anatase titanium dioxide (I4_1/amd), Al_Ti, total magnetic moment 1 μB for q = 0 and 0 μB for q = -1 by DFT (r2SCAN) (remark: the same atoms are lower as another defect) => ΔQ (0/-1) 1.88 amu^½ Å, peak atomic displacement for the 0/-1 charge-state pair 0.16 Å
zincblende zinc sulfide, Cr_Zn, total magnetic moment 4 μB for q = 0 and 5 μB for q = -1 by hybrid DFT (HSE06) => ΔQ (0/-1) 2.26 amu^½ Å, peak atomic displacement for the 0/-1 charge-state pair 0.10 Å
α-quartz silica (P3_221), H_i–S_O, μ_tot(q = 0) = 1 μB, μ_tot(q = -1) = 0 μB, q = -1 in a metastable atomic configuration by HISS (remark: one charge is never the lowest (negative U)) => ΔQ (0/-1) 4.24 amu^½ Å, peak atomic displacement for the 0/-1 charge-state pair 0.66 Å
oxygen at an interstitial site near the junction of orthorhombic-phase Hf0.5Zr0.5O2(100) and amorphous SiO2, 1.3 Å inward from interface 1 in amorphous SiO2, bonded to 1 O + 1 Si at q = 0 and to 1 Hf + 1 Si at q = -2 by hybrid DFT (HSE06) (remark: one site in one model; this method missed its lab check; includes rebonding) => ΔQ (0/-2) 15.7 amu^½ Å